Simulation summary

compound  space group  method  estimated energy of Eu²⁺'s 5d-4f emission [eV]
AlCa2ClO3  No. 129  an estimate of Eu²⁺'s light (r2SCAN+U ΔSCF and a learned potential's force constants, scaled to measurement)  2.25
triclinic CaO5Si2  -  an estimate of Eu²⁺'s light (r2SCAN+U ΔSCF and a learned potential's force constants, scaled to measurement)  2.60